| crystal | symmetry | case | functional | remark | result |
|---|---|---|---|---|---|
| BaPbTi2O6 | P4mm | - | MS2 | doubtful | formation energy -2.90 eV atom⁻¹ |
| rhombohedral MnNiTe$_{2}$ | R3m | - | rev-vdW-DF2 | - | cell parameter a 3.933 Å; lattice constant c 20.71 Å; ρ 6.625 g/cm3; average nearest-neighbor distance ⟨d$_{NN}$⟩ 2.559 Å |
| RbInZr2O6 | I-42m | at 2 GPa | revPBE | - | lowest zone-center optical phonon frequency (negative if imaginary) -139.4 1/cm |
| Sn3Ge3Si6N16 | P1 | -1.5% biaxial strain in the (010) plane | r2SCAN | - | longest Ge–X distance (X = first-shell neighbor) 1.921 Å; relative change in the (010) interplanar spacing 1.231 % |